DFT results

[r²SCAN] Pt3Pd5 (R-3m), Au substituting for Pd (site 3 of 3), 1 in 20: ΔE_sub = 0.05 eV
[HSE06] SnPb5S4Se2(10-10) (P-3m1, No. 164), 7.3 Å film: ionization potential (IP) = 5.34 eV
[HSE06] AuSr2AsO6 (C2/m, No. 12): unit-cell parameter a = 10.65 Å, lattice constant b = 5.272 Å, cell length c = 5.053 Å, ρ_calc = 6.850 g/cc, average nearest-neighbor distance = 1.982 Å, ∠(a, c) of the conventional cell = 111.8 degrees
[r²SCAN] Zr2ScP (Cmcm, No. 63), selenium incorporated on the phosphorus sublattice, 1 in 6: ΔE_sub = 0.33 eV
[HSE06] Nb4LaLi3O12 (Im-3, No. 204), bismuth incorporated on the niobium sublattice, 1 in 8: mean density of states in a window of roughly ±0.4 eV centred on EF = 0.087 states/eV per atom
[SevenNet-l3i5 (machine-learned potential)] SnTiBa2O6 (Fm-3m, No. 225): atomic volume = 13.9 Å^3/atom
[MEAM (force field)] Ni4Cr(100) (I4/m, No. 87), 8.3 Å film: surface energy σ = 2.16 J/m²
[HSE06] potassium silver carbonate (Ibca, No. 73), nitrogen incorporated on the oxygen sublattice (4-fold site), 1 in 12: unit-cell parameter a = 5.955 Å, lattice constant b = 6.121 Å, cell length c = 20.30 Å, average distance from the dopant atom to the nearest neighboring atom = 1.330 Å, relative variation of the volume per atom = 1.573 %
[LDA] InAg, thin (100)-oriented layer, about 13 Å thick (on the ordered crystal's own axes), with Bi for the outermost In: mean density of states in a window of roughly ±0.2 eV centred on EF = 0.350 states/eV per atom
[PET-OMAD-S (machine-learned potential)] Mo5Nb4Ti(110) (P4/mmm, No. 123), 6.8 Å film: surface energy σ = 2.63 J/m²
[r²SCAN] FeBiScMnO6 (R3, No. 146): ΔEf = -2.13 eV atom⁻¹
[r²SCAN] La2Mg3Ba (P4/mmm, No. 123): unit-cell parameter a = 4.072 Å, cell length c = 12.54 Å, ρ_calc = 3.897 g/cc, average nearest-neighbor distance = 3.508 Å, shortest nearest-neighbor distance = 3.446 Å
[HSE06] Al3Ga3PAs5 (Pm, No. 6): theoretical largest gap near EF = 2.037 eV, theoretical energy of the lowest unoccupied state relative to the highest occupied state = 2.037 eV
[r²SCAN] TaHfB4 (P6/mmm, No. 191), zirconium incorporated on the hafnium sublattice, 1 in 4: ΔE_sub = -0.03 eV
[r²SCAN] CoPtO2 delafossite, arsenic incorporated on the cobalt sublattice, 1 in 7: mean density of states in a window of roughly ±0.4 eV centred on EF = 0.451 states/eV per atom
[r²SCAN] SrMgGaGe2 (I-4m2), neutral Ge vacancy, 25-atom cell: mean density of states in a window of roughly ±0.4 eV centred on EF = 0.252 states/eV per atom
[r²SCAN] Ir2FeTi3(110) (P4/mmm, No. 123), 10.3 Å film: average nearest-neighbor distance = 2.557 Å, slab thickness d between the centres of the outermost atoms = 8.674 Å, shortest nearest-neighbor distance = 2.341 Å
[r²SCAN] CuNb2Si2(100) (Immm, No. 71), 3.7 Å film: theoretical band gap = 0.00 eV
[LDA] In5Ga2P2As5 (Imm2), neutral Ga vacancy, 28-atom cell, from the pure elements: E_form = 3.46 eV
[HSE06] Cs2Rb2K4Pd3PtTe8 (P1): ΔEf = -0.96 eV atom⁻¹
[OFR2] Cu (R-3m), (10-11) surface, 10.8 Å film (remark: doubtful: it includes the strain energy of another functional's geometry): surface energy σ = 1.59 J/m² [observed: Cu (Fm-3m): mean surface energy = 1.72 J/m² (polycrystal)]
[HSE06] Ta2Zr3C5(100) (C2/m, No. 12), 9.3 Å film: theoretical band gap = 0.00 eV
[HSE06] SnBi2O5 (Cmc2_1, No. 36): ΔEf = -1.29 eV atom⁻¹
[r²SCAN] Mg2Cu3Ge (P63/mmc): mean density of states in a window of roughly ±0.4 eV centred on EF = 0.202 states/eV per atom
[LDA] Zn3Sc2Si (Fmmm, No. 69): mean density of states in a window of roughly ±0.4 eV centred on EF = 0.563 states/eV per atom
[HSE06] PdAu3Sn6 (P21/c), (001) surface, 19.2 Å film: theoretical band gap = 0.00 eV
[GGA-PBEsol] BaRuP (P4/nmm), (101) surface, 3.7 Å film: surface energy σ = 1.04 J/m²
[r²SCAN] Co4Ir2V3Ta (Amm2, No. 38): average distance from V to its 6 nearest neighbors = 2.406 Å
[GGA-PBEsol] GaPt4Sc5 (P4/mmm, No. 123), neutral antisite scandium on the platinum sublattice (site 2 of 2), 40-atom cell, from the pure elements: E_form = 2.46 eV
[PET-OMAD-S (machine-learned potential)] Zn4HgMgTe6 (P3m1, No. 156): Voigt–Reuss–Hill shear modulus = 17.64 GPa, Young's modulus (Voigt–Reuss–Hill average) = 46.72 GPa, C11 = 67.74 GPa, C12 = 34.74 GPa, C13 = 26.98 GPa, C33 = 86.01 GPa
[GGA-PBEsol] AlCo2YC(100) (Cmcm, No. 63), 5.7 Å film: WF = 4.30 eV
[vdW-DF-C09] CuRh5(110) (C2/m, No. 12), 10.2 Å film: mean density of states in a window of roughly ±0.2 eV centred on EF = 1.734 states/eV per atom